| crystal | symmetry | case | theory | remark | calculated band-gap energy [eV] | measured |
|---|---|---|---|---|---|---|
| AlBN$_2$ | P3m1 | - | HSE06@PBE | - | 5.3 | - |
| BiNbLi$_2$O$_6$ | R3 | - | DFT-LDA | - | 1.5 | - |
| SiO$_2$ | P1 | (001) plane strained biaxially by -1% | PBE+D4 | - | 5.7 | unstrained SiO2 (phase not stated): band gap 9.0 eV (300 K) |
| GaAlNP | Pmm2 | +0.5% biaxial strain in the (001) plane | rSCAN | doubtful: so small a gap may close between the k-points | 0.0 | - |
| Ba2TiSnO6 | P4/mmm | -3% biaxial strain in the (110) plane, other dimensions held | DFT-LDA | - | 1.8 | - |
| Re3S4Cl | P-1 | -3% biaxial strain in the (001) plane | PBE0@PBE | - | 2.3 | - |
| NbVLi$_2$O$_6$ | Fm-3m | - | DFT-LDA | - | 0.5 | - |
| MoW$_2$S$_6$ | - | two-dimensional crystal | HSE06@PBE | - | 2.5 | - |